Computed values

DFT-PBEsol predicts that In3Pt2RhLa3 in P31m has an electronic DOS in a window of about ±0.4 eV centered on the Fermi energy of 0.708 states/eV per atom.

DFT-PBEsol gives Rh7Yb4Sb6 in Im-3m an electronic DOS in a window of about ±0.4 eV centered on the Fermi energy of 3.949 states/eV per atom.

optB88-vdW gives Mo3TaSe7Te in P3m1 an electronic DOS in a window of about ±0.4 eV centered on the Fermi energy of 0.246 states/eV per atom.

DFT-r2SCAN gives neutral Pt_Ge (site 2 of 3) in CuPt3Ba2Ge4 in P-4m2 (supercell of 30 atoms) an electronic DOS in a window of about ±0.4 eV centered on the Fermi energy of 0.511 states/eV per atom.

MS-PBEl predicts that neutral Si_Pt (12-fold site) in Pt3SrSi2 in P6_3/mmc (supercell of 36 atoms) (remark: doubtful) has an electronic DOS in a window of about ±0.4 eV centered on the Fermi energy of 0.359 states/eV per atom.

TM predicts that a neutral Pt vacancy in Ba2IrPtGe in P4/nmm (30-atom cell) has an electronic DOS in a window of about ±0.4 eV centered on the Fermi energy of 0.487 states/eV per atom.

HISS predicts that Al substituting for Co (next to 6 Co, 3 Cu and 3 Ni) in Co4NiCu in R3 (1 in 16) (remark: doubtful: the cell isn't fully relaxed) has an electronic DOS in a window of about ±0.4 eV centered on the Fermi energy of 0.270 states/eV per atom, a spin polarization P close to the Fermi level of -11.76 %, a total magnetic moment per cell of 34.14 Bohr magnetons and a maximum atom-resolved spin moment of 2.314 Bohr magnetons.

DFT-r2SCAN gives GaTi2C MAX phase an electronic DOS in a window of about ±0.4 eV centered on the Fermi energy of 0.356 states/eV per atom.

HISS predicts that P_Te in ScTeSe in Cmcm (doped with 12.5% phosphorus) has an electronic DOS in a window of about ±0.4 eV centered on the Fermi energy of 0.089 states/eV per atom.

DFT-HSE06 predicts that a vanadium substitutional on titanium (site 1 of 2) in ordered Hf0.5Ti2.5NbN4 in I4/mmm (1 out of 10) (remark: doubtful: the cell isn't fully relaxed) has an electronic DOS in a window of about ±0.4 eV centered on the Fermi energy of 0.326 states/eV per atom, a spin polarization P close to the Fermi level of -9.57 %, a total magnetic moment per cell of 0.979 Bohr magnetons and a maximum atom-resolved spin moment of 1.947 Bohr magnetons.

DFT-PBEsol predicts that Al2Sc3Lu3N in Fmm2 has an electronic DOS in a window of about ±0.4 eV centered on the Fermi energy of 0.776 states/eV per atom, a G_H of 54.58 GPa, a Young's modulus (Voigt–Reuss–Hill average) of 132.9 GPa, a highest phonon frequency at q = 0 for the cell used in the calculation of 465.1 cm^-1, a mixing energy relative to Sc6Al2N and Lu6Al2N in the Fm-3m structure of 7.639 meV per atom and a VRH Poisson's ratio of 0.217.

DFT-HSE06 predicts that Pd_Al in τ-AlMn in P4/mmm (1 out of 16) has an electronic DOS in a window of about ±0.4 eV centered on the Fermi energy of 0.372 states/eV per atom, a spin polarization P close to the Fermi level of -39.29 %, a total magnetic moment per cell of 61.19 Bohr magnetons and a maximum atom-resolved spin moment of 4.103 Bohr magnetons.

DFT (LDA) predicts that neutral Al_Co in Al3PdCo2Zr3 in P31m (supercell of 27 atoms) has an electronic DOS in a window of about ±0.4 eV centered on the Fermi energy of 0.529 states/eV per atom.

DFT-HSE06 gives PbSn3Ti12 in Imm2 an electronic DOS in a window of about ±0.4 eV centered on the Fermi energy of 0.722 states/eV per atom.

SOGGA gives neutral O_i in Cu4LaP3 in P4/mmm (supercell of 32 atoms) an electronic DOS in a window of about ±0.4 eV centered on the Fermi energy of 0.355 states/eV per atom.

DFT-PBEsol gives O_N (site 2 of 4) in ordered Ta0.25Nb1.75N in P3m1 (1 out of 16) an electronic DOS in a window of about ±0.4 eV centered on the Fermi energy of 0.428 states/eV per atom.

BEEF-vdW predicts that La3Pt3InGa2 in Amm2 has an electronic DOS in a window of about ±0.4 eV centered on the Fermi energy of 0.674 states/eV per atom.

DFT-r2SCAN predicts that neutral V_Mo (next to 8 W) in Mo5W2 in I4/mmm (supercell of 35 atoms) has an electronic DOS in a window of about ±0.4 eV centered on the Fermi energy of 0.559 states/eV per atom.

DFT-HSE06 predicts that CdB2 in P6/mmm has an electronic DOS in a window of about ±0.4 eV centered on the Fermi energy of 0.177 states/eV per atom.

DFT-PBEsol predicts that W_Al in B2 AlRu in Pm-3m (1 out of 16) has an electronic DOS in a window of about ±0.4 eV centered on the Fermi energy of 0.700 states/eV per atom.

r2SCAN+rVV10 predicts that NiTi2 in Fd-3m has an electronic DOS in a window of about ±0.4 eV centered on the Fermi energy of 1.224 states/eV per atom.

DFT-r2SCAN predicts that neutral Al_Ag in AlAgBaGe2 in I-4m2 (supercell of 25 atoms) has an electronic DOS in a window of about ±0.4 eV centered on the Fermi energy of 0.351 states/eV per atom.

DFT-PBEsol predicts that Ni substituting for Cu in Hf3Cu in P4/mmm (1 in 8) has an electronic DOS in a window of about ±0.4 eV centered on the Fermi energy of 0.866 states/eV per atom.

DFT-PBEsol predicts that O substituting for N (site 5 of 6) in HfNb3Mo2N6 in P3m1 (4.17% O) has an electronic DOS in a window of about ±0.4 eV centered on the Fermi energy of 0.421 states/eV per atom.